Within r²SCAN+rVV10, ScTe3 in P21/m is found to have a compression modulus of 28 GPa.